Calculated properties

Formula & Case & Functional & Remark & Result \\
\hline
InGaZnO4 (amorphous) & H atom (of a hydroxyl; nearest O at 0.977 and 1.86 Å; its O has Zn at 2.04 Å (which has 3 O), Ga at 2.06 Å (5 O), Ga at 2.20 Å (5 O)) at interstitial H (charge -1; as a hydroxyl; nearest metals Ga at 2.2 Å, Zn at 2.4 Å, Ga at 2.4 Å, In at 2.9 Å and Ga at 3.0 Å) & LAK on r²SCAN geometries & such values missed their lab check, which had only other elements; a learned potential made the glass; metals trap two of the electrons, and in HSE06 such forms are almost never as stable as charge +1; includes a lasting rearrangement of the glass & quadrupole coupling C_Q of ²H 0.254 MHz; field-gradient asymmetry η 0.03 \\
alpha-cristobalite SiO2 (101) surface, single silanol coverage 4.9 /nm² & reaction O-HfCl3* + MeOH → O-HfCl2(OMe)* + HCl (co-reactant's ligand exchange; following O-H* + HfCl4 → O-HfCl3* + HCl; the grafted Hf is bonded to one O and one OH of the surface), surface supercell of 1.63 nm² & rev-vdW-DF2//r²SCAN+rVV10 & not checked against measurements & adsorption energy before reaction (negative if bound) -1.08 eV; reaction energy (from the separated reactants to the separated products) 0.12 eV; reaction energy (from the separated reactants to the separated products, at the best site found) 0.00 eV; reaction energy (from the separated reactants to the adsorbed products, before desorption) -0.23 eV; desorption energy of the gaseous product 0.35 eV \\